Computed values

orthorhombic cobalt(II) tellurite (CoTeO<sub>3</sub>) (Pnma, no. 62), (001) surface, 5.3 Å film by r2SCAN+rVV10 (remark: not the ground state; doubtful: it includes the strain energy of another functional's geometry) → surface energy 0.62 J m-2
triclinic Ge<sub>2</sub>SnTe<sub>4</sub> (P-1, no. 2), substitutional Bi impurity at the Ge site, 1 in 10 by DFT-PBEsol → substitution energy E<sub>sub</sub> -0.13 eV